{"formula": "rhombohedral lanthanum aluminate", "sg": "R-3c", "case": "Sb incorporated on the Al sublattice, charge 0, atom: Sb with 6 O at 2.08 to 2.18 Å, part of the defect", "xc": "HSE06 ΔSCF on r2SCAN geometries", "remark": "such values missed their lab check, which had only other elements", "Sb 3d binding energy minus that of antimony substituting for aluminum in charge state +2 [eV]": -1.88}